Simulation summary

InSn in I41/amd, (110) surface, 3.4 Å film
functional: r2SCAN
surface energy: 0.48 J/m2

FeRuTe₄ in P2/m, neutral vacant Te site (4-fold site), 24-atom cell, chemical potentials of the pure elements
functional: WC
remark: doubtful: it includes the strain energy of another functional's geometry
formation energy: 3.60 eV

BaPtSrZn in R3m, K-on-Sr substitution, sublattice concentration 1/7
functional: PET-OMAD-S (machine-learned potential)
substitution energy: 0.85 eV

(11-20) ordered Cd₀.₅Hg₀.₅Te surface in P3m1, slab thickness = 4.6 Å
functional: HSE03
calculated band gap: 2.42 eV